At the r²SCAN+rVV10 level, monoclinic VW2CN2 in C2 (at 5 GPa) shows a computed energy gap of 0.00 eV. According to SCAN+rVV10, tetragonal ordered HgS0.5Te0.5 in P-4m2 (+2% biaxial strain in the (001) plane) has a computed energy gap of 0.00 eV. According to PBEsol, tetragonal K2ScH5 (potassium scandium hydride) in P4/mmm has a computed energy gap of 2.05 eV. At the HISS level, YCd2BiO6 in R3 shows a computed energy gap of 3.73 eV.